First-principles data

At the PET-MAD-S 1.6 (machine-learned potential) level, orthorhombic NbVMo3 (No. 63) (remark: without LO-TO splitting) shows a highest optical phonon frequency at Γ of 263 1/cm.
According to DFT (r2SCAN), rhombohedral PdRuF6 (No. 148) (remark: without LO-TO splitting) has a highest optical phonon frequency at Γ of 579 1/cm.
At the PET-OMAD-S (machine-learned potential) level, Ti2PtAl3 (Cmmm) (remark: without LO-TO splitting) shows a highest optical phonon frequency at Γ of 350 1/cm.
At the DFT (r2SCAN) level, Hf6VZn5 (Cmmm) (remark: doubtful; without LO-TO splitting) shows a highest optical phonon frequency at Γ of 199 1/cm.
At the DFT-PBEsol level, cubic Ti2MoCu (No. 225) (remark: without LO-TO splitting) shows a highest optical phonon frequency at Γ of 257 1/cm.
At the DFT-PBEsol level, tetragonal HfPdCu (No. 123) (remark: without LO-TO splitting) shows a highest optical phonon frequency at Γ of 186 1/cm.
According to DFT-PBEsol, tetragonal TaPt8 (No. 139) (remark: without LO-TO splitting) has a highest optical phonon frequency at Γ of 180 1/cm.
According to DFT-PBEsol, Pd3Cu2In (Cmmm) (remark: without LO-TO splitting) has a highest optical phonon frequency at Γ of 224 1/cm.
At the MACE-MPA-0 (machine-learned potential) level, monoclinic BaRu2O8 (No. 12) (remark: without LO-TO splitting) shows a highest optical phonon frequency at Γ of 865 1/cm.
According to EAM (force field), tetragonal Co2Pt3Cu (No. 123) (remark: without LO-TO splitting) has a highest optical phonon frequency at Γ of 245 1/cm.
According to PET-OMat-S (machine-learned potential), tetragonal ScTaGa (No. 129) (remark: without LO-TO splitting) has a highest optical phonon frequency at Γ of 220 1/cm.
According to MACE-MPA-0 (machine-learned potential), TiNbCN (C2/m) (remark: without LO-TO splitting) has a highest optical phonon frequency at Γ of 641 1/cm.
At the PET-OMat-S (machine-learned potential) level, tetragonal ordered Mg0.2Zn0.8Zr (No. 123) (remark: without LO-TO splitting) shows a highest optical phonon frequency at Γ of 259 1/cm.
At the EAM (force field) level, tetragonal TiTa4Mo5 (No. 123) (remark: without LO-TO splitting) shows a highest optical phonon frequency at Γ of 243 1/cm.
At the PET-OMat-S (machine-learned potential) level, MgAl2GeN4 (I-42m) (remark: without LO-TO splitting) shows a highest optical phonon frequency at Γ of 697 1/cm.
According to DFT-PBEsol, hexagonal Hf4ZnInC2 (No. 187) (remark: without LO-TO splitting) has a highest optical phonon frequency at Γ of 603 1/cm.